We ran r2SCAN+rVV10 on polar orthorhombic (Pca21) HfO2 with In on 6.25% of the cation sites and compensating vacancies on 1.56% of the O sites (clamped to the polar phase's (111) plane at -2% biaxial strain, in its own lowest orientation, one quasi-random Hf30In2O63 cell) and found that its effective coordination number of In is 6.2, its mean bond length of In is 2.168 Å, its effective coordination number of Hf is 6.7, its mean bond length of Hf is 2.116 Å, its effective coordination number of O is 3.4 and its mean bond length of O is 2.117 Å.